{"formula": "amorphous SiO2 film surface with an areal OH density of 4.1/nm²", "case": "reaction [C4H7O2]* + Ru(tmm)(CO)3 → [C4H7O2]Ru(tmm)(CO)2* + CO (Ru(tmm)(CO)3 = tricarbonyl(trimethylenemethane)ruthenium) at a full inhibitor layer of butanoic acid (bound by nPrCOOH + OH* → C4H7O2* + H2O; 3.4 per nm²), less one molecule per cell,, cell footprint 1.45 nm²", "xc": "rev-vdW-DF2//r2SCAN+rVV10", "remark": "not checked against measurements; one patch of a glass that a learned potential made; the slab has a lower form", "reaction energy (from the separated reactants to the adsorbed products) [eV]": 0.78}
{"formula": "bare W(110)", "case": "reaction Mo(MeCp)(CO)2(NO) → Mo(MeCp)(CO)(NO)* + CO* (Mo(MeCp)(CO)2(NO) = dicarbonyl(methylcyclopentadienyl)(nitrosyl)molybdenum), 1.13 nm² cell", "xc": "rev-vdW-DF2//r2SCAN+rVV10", "remark": "not checked against measurements", "reaction energy (from the separated reactants to the adsorbed products) [eV]": -6.16}